* AgGa4Ir3Sr2 (space group P-4m2), neutral interstitial O atom (O_i), 30-atom supercell: r2SCAN DOS within ~0.4 eV of EF 0.414 states/eV per atom